DFT results

Within PBEsol+D3(BJ), La2AgAuO4 (lanthanum silver gold oxide) in No. 2 ((1,1) superlattice) (remark: doubtful: it includes the strain energy of another functional's geometry) is found to have a ΔEf of -2.14 eV/atom.

intermetallic CaRu2Ni3 in No. 191 was studied in DFT-LDA (remark: doubtful: it includes the strain energy of another functional's geometry), where its ΔEf equals 0.20 eV/atom.

HfTiCSi in No. 6 was studied in r²SCAN, where its ΔEf equals -0.81 eV/atom.

intermetallic Zr2WAu in No. 123 was studied in r²SCAN, where its ΔEf equals -0.27 eV/atom.

intermetallic Ir2Rh4Al3Ga3 in No. 47 ((1,1) superlattice) was studied in r²SCAN, where its ΔEf equals -0.88 eV/atom.

Within DFT-LDA, Hf2TaNbMn4 in P4/mmm (1 + 1 superlattice) (remark: doubtful: it includes the strain energy of another functional's geometry) is found to have a ΔEf of -0.18 eV/atom.

ReSTe in No. 216 was studied in GGA-PBEsol, where its ΔEf equals -0.42 eV/atom.

intermetallic MoFe3Co in No. 8 was studied in MACE-MPA-0 (machine-learned potential), where its ΔEf equals 0.08 eV/atom.

Within PET-OMat-S (machine-learned potential), intermetallic Nb2NiPt in No. 25 ((1,1) superlattice) is found to have a ΔEf of -0.37 eV/atom.

Within MS0, intermetallic PtRhIn4 in No. 59 ((2,2) superlattice) (remark: doubtful: it includes the strain energy of another functional's geometry) is found to have a ΔEf of -0.46 eV/atom.

ScZr3P2 (scandium zirconium phosphide) in No. 107 was studied in DFT-LDA (remark: doubtful: it includes the strain energy of another functional's geometry), where its ΔEf equals -1.14 eV/atom.

ZrNbMo2SiGe in No. 6 ((1,1) superlattice) was studied in r²SCAN+D3(BJ)-ATM, where its ΔEf equals -0.58 eV/atom.

V10PtRh in Pmmm (1 + 1 superlattice) was studied in GGA-PBEsol, where its ΔEf equals -0.27 eV/atom.

W2SiGe3 in No. 38 was studied in r²SCAN-L, where its ΔEf equals 0.11 eV/atom.

RuN2 in Pnnm was studied in GGA-PBEsol, where its ΔEf equals 0.13 eV/atom.

ZrHf2Se (zirconium hafnium selenide) in No. 63 was studied in GGA-PBEsol, where its ΔEf equals -0.69 eV/atom.

Within MACE-MPA-0 (machine-learned potential), intermetallic WPtCu in No. 129 is found to have a ΔEf of -0.16 eV/atom.

MoWO6 (molybdenum tungsten oxide) in No. 143 ((2,2) superlattice) was studied in GGA-PBEsol, where its ΔEf equals -2.03 eV/atom.

AgPtB in P-6m2 (2 + 2 superlattice) was studied in r²SCAN, where its ΔEf equals 0.28 eV/atom.

Within MACE-MPA-0 (machine-learned potential), Ca2ZrSiO6 in No. 123 ((2,2) superlattice) is found to have a ΔEf of -2.99 eV/atom.

Within MACE-MPA-0 (machine-learned potential), ZrNi2Si2 (zirconium nickel silicide) in No. 139 is found to have a ΔEf of -0.83 eV/atom.

wolframite-type indium orthovanadate in No. 13 was studied in HSE, where its ΔEf equals -2.07 eV/atom.

Within r²SCAN, Mg2ZnCdSSe3 in No. 8 ((2,2) superlattice) is found to have a ΔEf of -1.16 eV/atom.

Pb3SnS4 (lead tin sulfide) in No. 25 was studied in r²SCAN, where its ΔEf equals -0.61 eV/atom.

Within HSE, MoAsP in Pca21 (2 + 2 superlattice) is found to have a ΔEf of -0.44 eV/atom.

Within MACE-MPA-0 (machine-learned potential), HfZrB in P2/c (2 + 2 superlattice) is found to have a ΔEf of -0.49 eV/atom.

Within LAK, intermetallic V6MoFe in No. 200 (remark: doubtful: it includes the strain energy of another functional's geometry) is found to have a ΔEf of 0.14 eV/atom.

Within r²SCAN, Zn2SnPbPBi2Sb in No. 1 ((2,2) superlattice) (remark: doubtful: it includes the strain energy of another functional's geometry) is found to have a ΔEf of 0.00 eV/atom.

intermetallic HfSc2Cu in No. 123 was studied in PET-OMat-S (machine-learned potential), where its ΔEf equals -0.11 eV/atom.

Within RPA@r²SCAN, Al2SeSCl2 in No. 6 is found to have a ΔEf of -1.50 eV/atom.

Within r²SCAN, La2Au2AlInGa4 in No. 25 ((1,1) superlattice) is found to have a ΔEf of -0.72 eV/atom.

Within TPSS, delafossite copper(I) aluminate in No. 166 (remark: doubtful: it includes the strain energy of another functional's geometry) is found to have a ΔEf of -2.12 eV/atom.